Calculated properties

## ordered PbS0.5Se0.5 (P4/nmm, no. 129)
r2SCAN+rVV10 results
lowest optical phonon at the zone centre (negative if imaginary): 13.49 cm⁻¹

## MgSnO3 (R32, no. 155)
DFT-PBEsol results
lowest optical phonon at the zone centre (negative if imaginary): 193.9 cm⁻¹